Cl2 Rb1 Tl1 (Fm-3m, #225) by HSE06 => calculated direct gap Eg^dir 5.27 eV
BeCO3 (Cc) by PBE0 => calculated direct gap Eg^dir 8.78 eV, ρ 2.12 g/cm^3
infinite-layer SrFeO₂ (P4/mmm, #123) by HSE06 => calculated direct gap Eg^dir 2.13 eV, ρ 5.27 g/cm^3
Bi1 Ca1 O3 (R3, #146) by r2SCANh => calculated direct gap Eg^dir 2.36 eV, ρ 6.66 g/cm^3
As2 Ba1 Mg4 Si1 (P4/mmm, #123) by HSE06 => calculated direct gap Eg^dir 0.84 eV
F5 La1 Sr1 (P4/mmm, #123) by HSE06 => calculated direct gap Eg^dir 7.80 eV
Cs3LiSn4 (Cmcm) by r2SCAN => calculated direct gap Eg^dir 1.07 eV
CdAs₂O₆ (cadmium metaarsenate) (P-31m, #162) by HSE06 => calculated direct gap Eg^dir 4.72 eV
M'-LuTaO4 (P2/c) by HSE06 => calculated direct gap Eg^dir 6.12 eV
CsSb3O4Cl2 (P1) by r2SCANh => calculated direct gap Eg^dir 4.85 eV, ρ 3.77 g/cm^3, E_hull (compound itself excluded from the hull) 42 meV/atom
LiCaNiF6 (C2/c) by r2SCAN => calculated direct gap Eg^dir 0.80 eV
As2 Au2 Cd1 Cs2 (C2/m, #12) by r2SCAN => calculated direct gap Eg^dir 1.90 eV
Br2 Mn9 O8 (P-4m2, #115) by r2SCAN+U => calculated direct gap Eg^dir 0.72 eV
Ag1 As2 B1 S5 (P2, #3) by HSE06 => calculated direct gap Eg^dir 2.37 eV
Eu1 N4 P2 (I-4, #82) by PBE => calculated direct gap Eg^dir 0.99 eV
Ba1 Lu2 O4 (P2₁/m, #11) by HSE06 => calculated direct gap Eg^dir 4.81 eV